Simulation summary

MgO, Mg-site Pt, net spin moment: 1 μB for charge -1, 0 μB for charge -2 by HSE06 (remark: one vibration describes it poorly; such values missed their lab check) → Huang–Rhys factor S for relaxation in charge state -1 from the geometry of charge state -2 130, effective harmonic phonon energy of the q = -1 potential energy curve in the -1/-2 configuration coordinate diagram 16 meV, Huang–Rhys factor S for relaxation in charge state -2 from the geometry of charge state -1 91, effective harmonic phonon energy of the q = -2 potential energy curve in the -1/-2 configuration coordinate diagram 18 meV
monoclinic HfO2 (P2_1/c), pair made of Hf-site Ta and an interstitial H atom, spin magnetic moments of 1 and 0 μB in charge states +1 and 0, respectively, metastable in charge state +1 by HSE06 (remark: one charge is never the lowest (negative U); a lower electronic state was found; one vibration describes it poorly; such values missed their lab check) → Huang–Rhys factor S for relaxation in charge state +1 from the geometry of charge state 0 27, effective harmonic phonon energy of the q = +1 potential energy curve in the +1/0 configuration coordinate diagram 80 meV, Huang–Rhys factor S for relaxation in charge state 0 from the geometry of charge state +1 47, effective harmonic phonon energy of the q = 0 potential energy curve in the +1/0 configuration coordinate diagram 67 meV
A-La2O3, La-site Sb, spin magnetic moments of 1 and 0 μB in charge states -1 and -2, respectively, metastable in charge state -1 by r²SCAN (remark: one charge is never the lowest (negative U); one vibration describes it poorly; such values missed their lab check) → Huang–Rhys factor S for relaxation in charge state -1 from the geometry of charge state -2 42, effective harmonic phonon energy of the q = -1 potential energy curve in the -1/-2 configuration coordinate diagram 20 meV, Huang–Rhys factor S for relaxation in charge state -2 from the geometry of charge state -1 46, effective harmonic phonon energy of the q = -2 potential energy curve in the -1/-2 configuration coordinate diagram 24 meV
ZnO, pair made of Zn-site In and a missing O atom, spin magnetic moments of 0 and 1 μB in charge states +3 and +2, respectively, metastable in charge state +2 by HSE06 (remark: one charge is never the lowest (negative U); the pair isn't bound at some charges; one vibration describes it poorly; such values missed their lab check) → Huang–Rhys factor S for relaxation in charge state +3 from the geometry of charge state +2 68, effective harmonic phonon energy of the q = +3 potential energy curve in the +3/+2 configuration coordinate diagram 19 meV, effective harmonic phonon energy of the q = +2 potential energy curve in the +3/+2 configuration coordinate diagram 14 meV